EuI2 (Pbca), (010) surface, 14.8 Å film; hybrid DFT (HSE06); largest on-site spin moment: 6.979 μ_B
MgLu2TiO6 (R-3), (11-20) surface, 10.9 Å film; DFT-PBEsol; CBM depth below vacuum: 2.88 eV
Cr1 Ta3 W4 (P4/mmm), Mn_Cr, 1 in 4; hybrid DFT (HSE06); DOS near EF (about ±0.4 eV): 0.445 states/eV per atom
Fe1 Hf2 Mn3 (R-3m), Mn_Fe[0], 24-atom cell; hybrid DFT (HSE06) (remark: doubtful: the average over energy may be far from the value at the Fermi level itself, and can even change the other way); DOS near EF (about ±0.4 eV): 0.364 states/eV per atom
(10-10) Fe1 Sb1 V1 surface (P6₃/mmc), 11.3 Å film; DFT (r2SCAN); surface energy σ: 0.80 J/m^2
S1 Sb3 Y4 (Cmmm); r2SCAN+SOC; DOS near EF (about ±0.4 eV): 0.263 states/eV per atom
(001) Mn1 O5 Se2 surface (C2/c), 7.6 Å film; DFT-PBEsol; surface energy σ: 0.20 J/m^2
Cd1 Mg1 Se2 (Pmc2₁), In_Cd, 1 in 8; r2SCAN+rVV10 (remark: doubtful: it includes the strain energy of another functional's geometry); substitutional energy: 1.20 eV